Calculated properties

## silicon atom replacing nickel at the Σ3 [1$\bar{1}$0](112) symmetric tilt grain boundary in NiAl of CsCl type, one solute atom per 0.80 nm²
r2SCAN results
remark: not checked against measurements
minimum segregation energy over all sites, relative to a substitutional site in bulk NiAl (negative if bound): -0.60 eV

## Ni substituting for Al at the coincidence interface of NiAl(110) with Ru(0001), one antisite atom per 0.93 nm², matched at 8:15 surface cells, rotated by 30°, Ru strained by -0.2% and -2.2%
PBEsol results
remark: not checked against measurements; an idealized interface, with no sites tried inside the Ru
minimum segregation energy over all sites, relative to a substitutional site in bulk NiAl (negative if bound): -0.21 eV